Computed values

Formula & Space group & System & Functional & Lattice parameter a [angstrom] & Cell length b [angstrom] & Cell length c [angstrom] & Crystal density [g cm⁻³] & Mean distance to the closest neighbouring atom [angstrom] & min. Ni–1NN distance [angstrom] \\
\hline
PtNi3Si4 & No. 6 & (001) biaxial strain, ε = +1% & DFT-PBEsol & 5.282 & 3.442 & 5.629 & 7.844 & 2.308 & 2.249 \\